Calculated properties

| Formula | Case | Functional | Remark | Result |
|---|---|---|---|---|
| Al-for-Hf substitution in the TiN(001)/a-HfO₂/TiN(001) stack (excess O: 5.2 nm⁻²) | interface #2, 9.4 Å from the electrode's outermost atomic layer, in amorphous HfO₂, CN = 7 (O), 8.6×10¹³/cm² | HSE06 | one site in one model | charge state at the electrode's Fermi level -1 e; number of Bader electrons that the electrode gains from the defect -0.34; length of the Al atom's shortest bond, to O 1.78 Å; Bader charge of the Al atom 2.57 e |
| one W atom on suspended single-layer 1T-PtS₂ with a closest-spaced pair of V_S, one per face | - | r2SCAN+rVV10 | not checked against measurements; the empty opening is metastable; a lower state that displaces an atom of the sheet isn't counted | barrier to pass through the sheet from its deepest site 0.43 eV |
| CH3CNCH3 adsorbed on Co/Si-terminated CoSi2(110) | - | rev-vdW-DF2 | this method missed its lab check | formation energy (against CH4(g), NH3(g) and H2(g)) 1.94 eV |
| interstitial H in amorphous In-Zn oxide (In:Zn = 1:2) | charge -1, with H bonded to Zn at 1.65 Å, Zn at 1.81 Å, and 2.42 Å from the nearest O | r2SCAN | a learned potential made the glass; this method's wavenumbers just missed their lab check | highest harmonic wavenumber of H 1467 cm-1; Bader charge of H -0.44 e |
| S in fcc Ir (at the Σ7 (321)[1̄11] STGB) | taking the place of iridium atoms, 3.62 solute atoms per square nanometre | r2SCAN + Landauer transport | this method missed its lab check on pure metals' clean boundaries; the solute changed the boundary's structure; may not be converged | specific resistance added to the clean boundary's 0.016 fΩ m²; specific resistance 0.771 fΩ m²; mean electron reflection probability 60.7 %; Landauer conductance per area 0.7877 ×10¹⁵ S/m² |
| gas-phase abstraction reaction of NiCl₂ with CH₃ to give NiCl and CH₃Cl | - | transition-state theory with Eckart tunneling on CCSD(T)//ωB97X-D3(BJ) | not checked against measurements; overstated, as the saddle lies below the reactants; its basis overbinds saddles with such heavy atoms, so the barrier is probably too low | log10 of the rate constant in cm³ molecule⁻¹ s⁻¹ (100 °C, high-pressure limit) -11.7; log10 of the rate constant in cm³ molecule⁻¹ s⁻¹ (200 °C, high-pressure limit) -11.2; log10 of the rate constant in cm³ molecule⁻¹ s⁻¹ (300 °C, high-pressure limit) -10.9; log10 of the rate constant in cm³ molecule⁻¹ s⁻¹ (400 °C, high-pressure limit) -10.7 |
| bcc molybdenum | Rh(Mo) center | PBEsol | this method missed its lab check | change in formation energy at a hydrostatic volume change of -1.5% -44 meV; change in formation energy at a hydrostatic volume change of +1.5% 41 meV; change in formation energy at -2% biaxial strain in the (110) plane -69 meV; change in formation energy at +2% biaxial strain in the (110) plane 50 meV; change in formation energy at -1% strain under uniaxial stress along [100] -19 meV; change in formation energy at +1% strain under uniaxial stress along [100] 9 meV |
| nitrogen substituting for oxygen in amorphous indium gallium zinc oxide (In:Ga:Zn = 1:4:1) | O site originally coordinated by Ga (1.82 Å), Zn (1.96 Å) and In (2.08 Å) | HSE06 | a learned potential made the glass; not checked against measurements, and a related check on crystals missed; a single hole may be bound too weakly; one site in one model | effective correlation energy U 0.95 eV |